Simulation summary

We ran PET-OMat-S (machine-learned potential) on ordered Ba0.5Sr0.5VO3 (space group #123) and found that its Hill shear modulus is 69.58 GPa, its polycrystalline Young's modulus (Hill) is 182.0 GPa, its elastic constant C11 is 212.7 GPa, its elastic constant C12 is 134.6 GPa, its elastic constant C13 is 128.9 GPa and its elastic constant C33 is 212.8 GPa.
When the Ti-Co-Ag compound Ti2Co3Ag (space group #166) is calculated with MACE-MPA-0 (machine-learned potential), the Hill shear modulus is 51.54 GPa, the polycrystalline Young's modulus (Hill) is 139.1 GPa, the elastic constant C11 is 277.0 GPa, the elastic constant C12 is 157.4 GPa, the elastic constant C13 is 98.17 GPa and the elastic constant C33 is 180.3 GPa.
We ran SevenNet-0 (machine-learned potential) on the barium zirconium niobium oxide Ba3Zr2NbO9 (space group #123) and found that its Hill shear modulus is 79.87 GPa, its polycrystalline Young's modulus (Hill) is 203.9 GPa, its elastic constant C11 is 278.8 GPa, its elastic constant C12 is 86.89 GPa, its elastic constant C13 is 88.61 GPa and its elastic constant C33 is 283.2 GPa.
When InGaAlP3 (space group Imm2) is calculated with GFN1-xTB (tight binding), the Hill shear modulus is 33.37 GPa, the polycrystalline Young's modulus (Hill) is 86.69 GPa, the polycrystalline Poisson's ratio ν (Hill average) is 0.299, the hardness (Vickers, empirical estimate) is 5.039 GPa, the polycrystalline longitudinal elastic wave velocity vl is 5.653 km s⁻¹ and the speed of sound (shear waves, polycrystal) is 3.028 km s⁻¹.
We ran PET-OMat-S (machine-learned potential) on the rubidium gold indium iodide Rb2AuInI6 (space group #123) and found that its Hill shear modulus is 7.55 GPa, its polycrystalline Young's modulus (Hill) is 20.03 GPa, its elastic constant C11 is 36.92 GPa, its elastic constant C12 is 11.77 GPa, its elastic constant C13 is 12.34 GPa and its elastic constant C33 is 28.27 GPa.
We ran PET-OMAD-S (machine-learned potential) on the K-Y-Au compound KYAu10 (space group #191) and found that its Hill shear modulus is 32.18 GPa, its polycrystalline Young's modulus (Hill) is 88.47 GPa, its elastic constant C11 is 159.1 GPa, its elastic constant C12 is 85.76 GPa, its elastic constant C13 is 94.24 GPa and its elastic constant C33 is 201.9 GPa.
We ran SevenNet-l3i5 (machine-learned potential) on PtNi3Sn2Si2 (space group Pm) and found that its Hill shear modulus is 31.78 GPa and its polycrystalline Young's modulus (Hill) is 88.26 GPa.
We ran GGA-PBEsol on BAlP2 (space group #115) and found that its Hill shear modulus is 74.47 GPa, its polycrystalline Young's modulus (Hill) is 183.9 GPa, its elastic constant C11 is 223.8 GPa, its elastic constant C12 is 32.45 GPa and its elastic constant C13 is 74.32 GPa.